DFT results

1. Ba3GaN3HF (P-1): Meep, on r2SCAN with the gap of HSE06 wire-grid extinction ratio (ER) at λ = 193 nm 39.2 dB, 193 nm transmittance as a wire-grid polarizer 28 %
2. RbKBaYSe3I (P21/m, no. 11): Meep, on r2SCAN with the gap of HSE06 (remark: a lower bound) wire-grid extinction ratio (ER) at λ = 193 nm 64.4 dB
3. NbVO4 (I41md), gap: HSE06, wavelength: 193, period: 100, width: 30, height: 150: an index that was given by hand (remark: with an index that was given by hand) wire-grid extinction ratio (ER) at λ = 193 nm 59.5 dB, 193 nm transmittance as a wire-grid polarizer 28 %, index of refraction of the film at 193 nm 2.21, k (film, λ = 193 nm) 1.18
4. FePdAs (P21/m, no. 11), gap: HSE06, wavelength: 193, period: 100, width: 30, height: 150: Meep, on r2SCAN wire-grid extinction ratio (ER) at λ = 193 nm 21.9 dB, 193 nm transmittance as a wire-grid polarizer 29 %
5. CdZn3Mn4S8 (P-4, no. 81), gap: own, wavelength: 193, period: 100, width: 30, height: 150: Meep, on r2SCAN wire-grid extinction ratio (ER) at λ = 193 nm 45.6 dB, 193 nm transmittance as a wire-grid polarizer 28 %
6. KBiO2 (C2/c): Meep, on r2SCAN+rVV10 with the gap of HSE06 wire-grid extinction ratio (ER) at λ = 193 nm 36.4 dB, 193 nm transmittance as a wire-grid polarizer 28 %
7. Ba3RuOH6 (P4/mbm, no. 127): Meep, on r2SCAN wire-grid extinction ratio (ER) at λ = 193 nm 31.5 dB, 193 nm transmittance as a wire-grid polarizer 30 %
8. AgPb2IO6 (Pa-3), gap: HSE06, wavelength: 193, period: 100, width: 30, height: 150: Meep, on r2SCAN+U with the gap of HSE06 wire-grid extinction ratio (ER) at λ = 193 nm 32.1 dB, 193 nm transmittance as a wire-grid polarizer 26 %
9. Ca3Ga4Al7 (C2/m, no. 12): Meep, on r2SCAN wire-grid extinction ratio (ER) at λ = 193 nm 7.0 dB, 193 nm transmittance as a wire-grid polarizer 27 %
10. Ni3P (I-4): Meep, on r2SCAN wire-grid extinction ratio (ER) at λ = 193 nm 27.5 dB, 193 nm transmittance as a wire-grid polarizer 28 %
11. Pd6O3BrCl5 (I-4m2, no. 119): Meep, on r2SCAN with the gap of HSE06 wire-grid extinction ratio (ER) at λ = 193 nm 50.7 dB, 193 nm transmittance as a wire-grid polarizer 28 %
12. Ba2Fe4OS5 (Pmm2): Meep, on r2SCAN with the gap of HSE06 wire-grid extinction ratio (ER) at λ = 193 nm 23.2 dB, 193 nm transmittance as a wire-grid polarizer 35 %